Calculated properties

compound; symmetry; case; functional; remark; result
Pb3STe2; Immm; +3% biaxial strain in the (010) plane, other dimensions held; DFT (PBEsol); -; "directionally averaged hole effective mass (harmonic mean) 0.131 m_0; energy relative to the unstrained structure 21.23 meV atom⁻¹; mean in-plane stress (negative in compression) 3.398 GPa"
Hf3ZrC3N; Amm2; -; hybrid DFT (HSE06); -; computed band gap 0.0 eV
Cd3STe2; Imm2; -; DFT (LDA); -; directionally averaged hole effective mass (harmonic mean) 0.112 m_0
Sr2HfBiO6; P2_1/c; -; BLYP; -; D(E) averaged from about 0.4 eV below to about 0.4 eV above E_F 0.216 states/eV per atom
HfNb2MoC4; C2/m; +0.75% uniaxial strain along [001]; DFT (r2SCAN); -; "cell parameter a 10.48 Å; unit cell dimension b 3.161 Å; c lattice constant 5.554 Å; volumetric mass density 9.320 g/cc; average distance from each atom to its closest neighbor 2.214 Å; shortest Nb–neighbor distance in the first coordination shell 2.197 Å"
Hf2V3Fe; R-3m; -; MACE-MPA-0 (machine-learned potential); without LO-TO splitting; highest phonon wavenumber at q = 0 (without LO–TO splitting) 234 1/cm
ordered Zn0.5Hg0.5S0.25Se0.5Te0.25; Amm2; -; MACE-MPA-0 (machine-learned potential); without LO-TO splitting; highest phonon wavenumber at q = 0 (without LO–TO splitting) 205 1/cm
Fe13Ge3; Pm-3m; -0.75% uniaxial strain along [110]; DFT (PBEsol); -; "D(E) averaged from about 0.4 eV below to about 0.4 eV above E_F 0.977 states/eV per atom; spin polarisation near the Fermi level -0.39 %; maximum local spin moment 2.480 μB; energy relative to the unstrained structure 0.398 meV atom⁻¹; σ_uniaxial (tensile > 0) -1.543 GPa"